1. K3AuSi4 (space group Pmmn): DFT (r2SCAN) mean atomic volume 29 Å³ per atom
2. HfNbSn (space group I4/mmm): r2SCAN+rVV10 intermediate principal plasma energy normalized to the largest 1, flat-surface absorptance averaged over the solar spectrum 44 %, daylight transmittance at a film thickness of 10 nm 21 %, plasmonic figure of merit −ε′/ε″ at 633 nm 0.00, reflectivity at 633 nm 55 %, polarization contrast in reflectance at 633 nm 0 points